Calculated properties

Q: What does r²SCAN+rVV10 give for TlCs2Cl6 (space group Fm-3m)?
A: The volume is 30.0 Å³ per atom.